{"compound": "CuF₃", "space_group": "C2/m", "method": "SOGGA11-X", "theoretical band gap Eg [eV]": 5.63}
{"compound": "Ba₂SnTiO₆", "space_group": "Fm3̄m", "system": "under uniaxial strain of -4.5% in the [110] direction, other dimensions fixed", "method": "G0W0+BSE", "electron–hole binding energy of the lowest direct excitonic state [eV]": 0.725, "first bright exciton energy EX [eV]": 4.520, "BSE refractive index at 589 nm": 2.272}
{"compound": "Sn₃Hg₃S₂Te₄", "space_group": "Pm", "method": "DFT (PBEsol)", "D_calc [g/cm³]": 7.803, "average nearest-neighbour interatomic distance [Å]": 2.789, "lattice constant a [Å]": 7.443, "lattice parameter b [Å]": 4.196, "c [Å]": 10.45, "interaxial angle β in the conventional cell [degrees]": 92.08}
{"compound": "YMn2C2", "space_group": "I4/mmm", "method": "MACE-MPA-0 (machine-learned potential)", "mean atomic volume [Å3/atom]": 11.6}
{"compound": "RePd₅", "space_group": "Cmmm", "method": "optPBE-vdW", "mean atomic volume [Å3/atom]": 15.3}
{"compound": "RhNiTi₂Al₄", "space_group": "Imm2", "method": "SevenNet-0 (machine-learned potential)", "remark": "doubtful: it relaxed to a cell whose proportions differ from the given one's by over 8%", "bulk modulus B0 [GPa]": 142}
{"compound": "Ru₃RhNiAl₅", "space_group": "P4mm", "method": "DFT (r2SCAN)", "mean atomic volume [Å3/atom]": 13.0}
{"compound": "Pt2Pd5", "space_group": "C2/m", "system": "+1% biaxial strain in the (001) plane", "method": "SevenNet-l3i5 (machine-learned potential)", "elastic strain energy [meV/atom]": 2.012, "mean in-plane normal stress in the tension-positive convention [GPa]": 2.035}
{"compound": "BaSrCaPbSe₄", "space_group": "P1", "method": "DFT (r2SCAN)", "formation energy from the elements [eV/atom]": -1.91}
{"compound": "Pt6GaGe", "space_group": "I-42m", "method": "DFT (r2SCAN)", "lattice constant a [Å]": 5.515, "c [Å]": 7.952, "D_calc [g/cm³]": 18.03, "average nearest-neighbour interatomic distance [Å]": 2.564, "distance from germanium to the closest atom in its first coordination shell [Å]": 2.491, "distance from Ge to its farthest first-shell neighbor [Å]": 3.104}
{"compound": "Bi₂CuAgO₄", "space_group": "P6̄m2", "method": "MACE-MPA-0 (machine-learned potential)", "mean atomic volume [Å3/atom]": 18.2}
{"compound": "CaBi₂GeO₆", "space_group": "R3", "system": "in the unit cell of CaBi₂NbO₆", "method": "G0W0+BSE", "median of the optical transition energies [eV]": 5.825}